Calculated properties

Ni₇GaSi₁₆ (Fm3̄m), (100) face, spin-unpolarized / r2SCAN / surface energy γ: 1.13 J/m^2
Ca₂MnSi₂O₇ (P4̄2₁m), (001) face / r2SCAN / surface energy γ: 1.15 J/m^2
CuPt5Se8 (F-43m), (100) surface / r2SCAN / surface energy γ: 0.62 J/m^2
Sm₂BeGa₂O₇ (P4̄2₁m), (211) face / r2SCAN / surface energy γ: 1.30 J/m^2
Y2MgCu2 (P4/mbm), (001) surface / r2SCAN / surface energy γ: 1.20 J/m^2
Fe₂NiB (I4̄), (141) face / r2SCAN / surface energy γ: 2.62 J/m^2
fcc Ni, (331) face, spin-unpolarized / r2SCAN / surface energy γ: 2.63 J/m^2 [experiment: Ni (Fm-3m): mean surface energy = 1.86 J/m² (in ultra high vacuum or helium)]
NaTl-type LiCd (Fd3̄m), (331) face / r2SCAN / surface energy γ: 0.73 J/m^2
Au7CdAl2 (P21), (101) surface / r2SCAN / surface energy γ: 0.72 J/m^2
A15 V₃Ir (Pm3̄n), (110) face / r2SCAN+rVV10 / surface energy γ: 3.71 J/m^2
Nb3Sb (Pm-3n), (100) surface / r2SCAN / surface energy γ: 2.16 J/m^2
CdGa₄As₄S (R3m), (112̄0) face / r2SCAN+rVV10 / surface energy γ: 0.78 J/m^2